Simulation summary

calcium nickel germanide Ca2Ni2Ge in #15, (100) facet, film 8.9 angstroms in thickness by DFT-LDA (remark: doubtful: it includes the strain energy of another functional's geometry) => surface energy per unit area 1.10 J/m^2
Cu2SiTe3 in #44, (100) facet, film 4.2 angstroms in thickness by GGA-PBEsol => surface energy per unit area 0.36 J/m^2
Br2Cl4Cs2Zr in #12, (110) facet, film 12.7 angstroms in thickness by TM (remark: doubtful: it includes the strain energy of another functional's geometry) => surface energy per unit area 0.14 J/m^2
Cd3Mg2Se3Te2 in #160, (11-20) facet, film 8.8 angstroms in thickness by r²SCAN+rVV10 => surface energy per unit area 0.43 J/m^2